DFT results

When the (110) surface of ScAgZn2 (space group Fm-3m) (18.0 Å film) is calculated with DFT-PBEsol, the E_surf is 1.36 J m⁻².
When the (11-20) facet of NaYSSe (space group No. 160) (8.0 Å thin film) is calculated with DFT (LDA) (remark: doubtful: it includes the strain energy of another functional's geometry), the E_surf is 0.90 J m⁻².
When nickel-site copper (Cu_Ni) (next to 3 Fe and 9 Ni) in FeCo3Ni8 (space group No. 162) (substituted fraction x = 1/24) is calculated with r2SCAN+rVV10, the substitution energy E_sub is 0.27 eV.
We ran AM05 on Cs2PdTe2 (space group No. 55) and found that its enthalpy of formation is -0.79 eV per atom.